Task: estimate the PBE+D3(BJ) result for W2Re2S5Se3 (P3m1).
Answer: ΔHf -0.6 eV atom⁻¹

Task: estimate the DFT-r2SCAN result for Hf2SnGeO8 (Cmmm, #65) (+0.75% biaxial strain in the (010) plane).
Answer: a 6.678 angstrom, b 6.688 angstrom, lattice parameter c 6.293 angstrom, density 7.992 g cm⁻³, average distance from each atom to its closest neighbor 1.985 angstrom and shortest Hf–X distance (X in the first shell) 2.069 angstrom

Task: estimate the DFT-PBE result for Cs2SnBr6 (Fm-3m, #225) (on the lattice of Cs2SnI6).
Answer: electron effective mass m* 0.70 m_0

Task: estimate the DFT-PBEsol result for a sheet of GaTe (+1.5% uniaxial strain along a shortest lattice vector).
Answer: average distance from each atom to its closest neighbor 2.551 angstrom, distance between the outermost atomic planes 4.968 angstrom, shortest Ga–X distance (X in the first shell) 2.438 angstrom, distance from Ga to its farthest first-shell neighbor 2.674 angstrom and resulting in-plane strain in the transverse direction -0.351 %

Task: estimate the DFT-r2SCAN result for NaBiHf2O6 (P4/mmm, #123) (at 5 GPa).
Answer: a 4.019 angstrom, lattice parameter c 8.126 angstrom, density 8.667 g cm⁻³, average distance from each atom to its closest neighbor 2.171 angstrom, shortest Hf–X distance (X in the first shell) 2.003 angstrom and distance from Hf to its farthest first-shell neighbor 2.060 angstrom

Q: What does MACE-MPA-0 (machine-learned potential) give for PdAuSn8 (C222, #21) (remark: without LO-TO splitting)?
A: The highest Γ-point phonon frequency is 138 cm^-1.

Q: What does SevenNet-l3i5 (machine-learned potential) give for Cu2HOI (Pnma, #62) (remark: doubtful: it relaxed to a cell whose proportions differ from the given one's by over 8%; without LO-TO splitting)?
A: The highest Γ-point phonon frequency is 3631 cm^-1.

Task: estimate the GFN1-xTB (tight binding) result for ordered WS0.75Se1.25 (Pm, #6) (+2.4% shear strain between [010] and [001]).
Answer: hole eff. mass (directional harmonic avg.) 0.725 m_0, strain energy 0.506 meV atom⁻¹ and tangential stress 0.368 GPa

Q: What does EAM (force field) give for WMo6 (Fmmm, #69) (remark: without LO-TO splitting)?
A: The highest Γ-point phonon frequency is 282 cm^-1.

Task: estimate the PET-OMat-S (machine-learned potential) result for PtCo2NiB4 (Pm, #6) (-0.5% biaxial strain in the (100) plane).
Answer: V/N 9 Å³ per atom

Q: What does DFT-PBEsol give for MnFePtNi (Pmmm) (+1.6% biaxial strain in the (010) plane)?
A: The average DOS within approximately ±0.2 eV of the Fermi level is 1.079 states/eV per atom, the average Fermi velocity is 2.926 10⁵ m/s, the spin polarization near the Fermi level is -43.02 % and the maximum local spin moment is 3.312 μ_B.

Task: estimate the DFT-PBEsol result for MgSnP2 (Ima2, #46).
Answer: V/N 21 Å³ per atom